Computed values

compound & symmetry & functional & mean electron effective mass [m_e] \\
\hline
ordered Mg0.5Cd0.5Se0.5Te0.5 & R3m, rhombohedral & r2SCAN+D3(BJ)-ATM & 0.16 \\
NO2SrTa & I4cm, tetragonal & PBEsol & 0.51 \\